Crystal; System; Functional; Remark; Result
clean (111) surface of iridium; "surface Ir atom (bonded to 9 Ir, and to Al of the adsorbate; level with the adsorbate-free surface's top heavy atom; one of 2 alike) beside reacted AlHMe2 (split into CH3Al (on Ir), H (on Ir) and CH3 (on Ir)), areal coverage of 0.98 per square nanometer"; r²SCAN on r²SCAN+rVV10 geometries; other products may be lower; "ground-state Bader charge of Ir -0.49 e; final-state Bader charge of Ir, including the core-hole charge -0.59 e"
amorphous Ta39Al14N47 with one added Ir atom; starting positions at the largest voids, after relaxation, mean over sites; r²SCAN; a learned potential made the glass; "Bader partial charge of iridium at the transition state of the lowest-activation-energy hop -1.39 e; Bader volume of Ir at the transition state of the easiest hop 23.5 Å³; magnetic moment of Ir at the easiest hop's saddle 0.0 Bohr magnetons; first-neighbor distance of Ir at the saddle of the hop with the lowest activation energy 2.28 Å"